DFT results

Gd2V2O7 (C2) / r2SCAN+U / field gradient Vzz (V) 5.11 ×10²¹ V/m² / field gradient's asymmetry (V) 0.82 / quadrupole coupling size (V) 6.43 MHz / highest NQR line (V) 1.28 MHz
tetragonal Sr2CuZn4Ge3 (P-4m2, tetragonal) / r2SCAN (remark: metallic, and in good metals electrons carry most of the heat) / transverse sound speed 2.25 km/s / mean sound speed 2.51 km/s / Debye temperature 278 K / minimum lattice thermal conductivity 0.67 W/(m K)
monoclinic La2Pd3Zn2 (C2/m, monoclinic) / r2SCAN / permittivity at 633 nm (ε1) -1.6 / permittivity at 633 nm (ε2) 14
orthorhombic YCo6Sn6 (Immm, orthorhombic) / r2SCAN / states at the Fermi level 0.51 per eV per atom
trigonal BaCo2P2 (P3_221, trigonal) / r2SCAN / volume 17 Å³/atom
trigonal TaVC (P3m1, trigonal) / r2SCAN / unscreened plasma energy of free electrons 2.93 eV / least unscreened plasma energy over polarisations 2.85 eV / lowest plasmon 11.81 eV / sunlight absorbed by an opaque piece 44 % / daylight through a 10 nm film 20 % / width of hyperbolic range 0.00 eV
monoclinic BaBeNpS4 (P2_1/m, monoclinic) / r2SCAN / mean electron effective mass 14.00 m_e
trigonal K3ScNb2O8 (P-3m1, trigonal) / r2SCAN / formation energy -2.8 eV/atom
monoclinic YAuS2 (C2/c, monoclinic) / r2SCAN+rVV10 / mean Bader basin volume (Y) 14.3 Å³ / mean Bader basin volume (Au) 28.3 Å³ / mean Bader basin volume (S) 27.5 Å³
hexagonal TaRu3 (P6_3/mmc, hexagonal) / r2SCAN / shear modulus 92.5 GPa / Young's modulus 251 GPa / Poisson ratio 0.36 / density 13.8 g/cm³ / hydrostatic bulk modulus 296 GPa / universal anisotropy index 0.46
cubic Co4RhPd (F-43m, cubic) / r2SCAN / absorption of a small sphere in water (400 to 700 nm) 12 μm²/μm³ / absorption of a small sphere in water (700 to 1350 nm) 5.0 μm²/μm³
tetragonal ordered Ba0.25Ca0.75Zn (P4/mmm, tetragonal) / r2SCAN / formation energy -0.2 eV/atom
orthorhombic BaMnO2Se (Cmcm, orthorhombic) / r2SCAN / bulk modulus 53 GPa
Co3TeO8 (P1) / r2SCAN+U / electrons per atom (filled shells, O 2p) 4.9 / band centre from the valence band top (filled shells, O 2p) -3.85 eV
orthorhombic AgPuO3 (Pnma, orthorhombic) / r2SCAN / electron density of states mass 2.8 m_e / effective density of conduction states at 300 K 1.2e+20 per cm³ / distance to the next conduction band of its spin 0.00 eV / distance to the conduction bottom of the other spin 0.85 eV / hole mass 3.5 m_e / hole density of states mass 3.2 m_e
tetragonal SrPt2ZnAl (I-4m2, tetragonal) / r2SCAN / bulk modulus 100 GPa
rhombohedral Rb2K2ZnP2 (R-3m, rhombohedral) / r2SCAN+rVV10 shifted to the HSE06 gap / calculated onset above band gap 0.88 eV / onset of direct absorption at 10 per μm 2.73 eV / direct absorption at 589 nm 0.32 per μm / efficiency of an ideal solar cell 0.5 μm thick by direct absorption 11.6 %
orthorhombic Pd4Ge (Cmmm, orthorhombic) / r2SCAN / mean interband ε2 from 800 to 2500 nm 26
Mn2MoGa (P4/mmm) / r2SCAN / states at the Fermi level 0.60 per eV per atom
tetragonal ZrMnCoSi2 (I-4m2, tetragonal) / r2SCAN / quadrupole coupling size (Mn) 18.0 MHz / highest NQR line (Mn) 5.41 MHz / field gradient Vzz (Co) 6.29 ×10²¹ V/m² / field gradient's asymmetry (Co) 0.00 / quadrupole coupling size (Co) 63.9 MHz / highest NQR line (Co) 13.7 MHz
monoclinic HfZr2NbN4 (P2/m, monoclinic) / r2SCAN / nearest neighbours (Hf–N) 2.23 Å / nearest neighbours (Zr–N) 2.25 Å / nearest neighbours (Nb–N) 2.26 Å
CsCu2TcCl8 (C2/m) / r2SCAN+U+rVV10 / magnetisation 0.076 T
tetragonal Mg2Au2Sn (P4/mbm, tetragonal) / r2SCAN / states at the Fermi level 0.27 per eV per atom
hexagonal BeS (P6_3mc, hexagonal) / r2SCAN / electrons per atom (filled shells, S 3p) 4.5 / band centre from the valence band top (filled shells, S 3p) -2.75 eV
monoclinic Ca4Cu2Ga3 (C2/m, monoclinic) / r2SCAN / resistivity times mean free path along worst axis 28.8 ×10⁻¹⁶ Ω m²
orthorhombic La3Mg4Ni4 (Immm, orthorhombic) / r2SCAN / interband ε2 (3 eV) 10 / interband ε2 (5 eV) 3.7
Cs2Pu2Cl7 (Cmmm) / r2SCAN+rVV10 / sizes of spin moments (with spin-orbit coupling, Pu) 5.00 μB / net spin moment (with spin-orbit coupling) 10.72 μB per formula unit
orthorhombic Sr2SnN (Cmcm, orthorhombic) / r2SCAN+rVV10 / states at the Fermi level per eV per atom of its element (Sr 4d) 0.073 / states at the Fermi level per eV per atom of its element (Sn 5s) 0.050 / states at the Fermi level per eV per atom of its element (Sn 5p) 0.49 / states at the Fermi level per eV per atom of its element (N 2p) 0.20
rhombohedral KZn2UCl8 (R-3, rhombohedral) / r2SCAN+U / nearest neighbours (Zn–Cl) 2.18 Å / nearest neighbours (U–Cl) 2.79 Å / nearest neighbours (K–Cl) 3.68 Å
monoclinic Rb2NdTbS4 (P2/m, monoclinic) / HSE06 (remark: 4f levels left out) / calculated least direct gap 3.12 eV
monoclinic YSc2Zr3N6 (C2/m, monoclinic) / r2SCAN / reflectance (450 nm) 10 % / reflectance (550 nm) 57 % / reflectance (633 nm) 83 % / reflectance (650 nm) 85 %
rhombohedral K3Nd3US8 (R-3m, rhombohedral) / r2SCAN+rVV10 / distance to the next valence band of its spin 0.27 eV